Simulation summary

[G0W0@r2SCAN] CaIn2O4 (space group Fd-3m): computed minimum direct gap minus fundamental gap from G0W0, excluding exciton binding = 0.00 eV
[G0W0@r2SCAN] spinel ZnGa2O4 (space group Fd-3m): computed minimum direct gap minus fundamental gap from G0W0, excluding exciton binding = 0.25 eV